DFT results

Task: estimate the PET-OMAD-S (machine-learned potential) result for IrRu intermetallic (Pmma).
Answer: polycrystalline transverse sound velocity 3.303 km s⁻¹ and θD from elastic constants 457.4 K

Task: estimate the HISS result for ZrTi₂CuCd₂ intermetallic (I4/mmm) (remark: doubtful: it relaxed to a cell whose proportions differ from the given one's by over 8%).
Answer: calculated band gap 0.0 eV

Q: What does PBEsol+SOC give for MoPt₃Al₂ intermetallic (P4/mmm) (cell parameters taken from MoRu₃Al₂)?
A: The calculated band gap is 0.0 eV.

Q: What does DFT (r2SCAN) give for Rb₃AgBr₂ (rubidium silver bromide) (I4/mmm)?
A: The electron effective mass is 0.47 m_0.

Task: estimate the DFT-LDA result for TiHf₂SSe₅ (P3m1) (remark: doubtful: it includes the strain energy of another functional's geometry).
Answer: E_form -1.3 eV per atom

Task: estimate the PET-MAD-S 1.6 (machine-learned potential) result for Cu2In (Cmcm).
Answer: V/N 15 Å3/atom

Task: estimate the DFT-LDA result for K3Na2AgTe3 (Amm2) (remark: doubtful: it includes the strain energy of another functional's geometry).
Answer: E_mix (ref. KNaTe and KAgTe, both P6̄2m) 5.138 meV atom⁻¹

Task: estimate the PET-MAD-S 1.6 (machine-learned potential) result for NbTiC (niobium titanium carbide) (Pmmn).
Answer: E_form -0.7 eV per atom

Task: estimate the r²SCAN+SOC result for AlNb₃CN (P3̄m1).
Answer: calculated band gap 0.0 eV

Task: estimate the DFT (PBEsol) result for Hf₃Co₄Zn intermetallic (R3̄m).
Answer: min. optical phonon freq. at Γ (imag. as negative) 90.79 1/cm

Q: What does DFT-LDA give for Pt₂Au₃ intermetallic (R3̄m) ((0001) in-plane biaxial strain of +2%)?
A: The electronic density of states near the Fermi level (within about 0.2 eV) is 0.500 states/eV per atom.

Task: estimate the MACE-MPA-0 (machine-learned potential) result for Cs2SiCl6 (Fm-3m).
Answer: V/N 32 Å3/atom

Task: estimate the DFT (PBEsol) result for La₂InCd intermetallic (P4/mmm).
Answer: single-crystal elastic constant C13 47.48 GPa, single-crystal elastic constant C33 63.55 GPa, single-crystal elastic constant C44 30.93 GPa and Poisson's ratio (Voigt–Reuss–Hill average) 0.343

Task: estimate the rVV10 result for arsenic selenide (C2/m) (remark: without LO-TO splitting).
Answer: ω_max(Γ) 227 1/cm

Q: What does hybrid DFT (HSE06) give for Pb4Ta2O9 (P63/m)?
A: The calculated smallest valence-to-conduction band gap at the same k-point is 3.860 eV.

Q: What does MACE-MPA-0 (machine-learned potential) give for barium disilicide (P6/mmm) (uniaxial strain ε = -1% along [112̄0])?
A: The elastic strain energy is 0.301 meV atom⁻¹ and the σ_uniaxial (tensile > 0) is -0.390 GPa.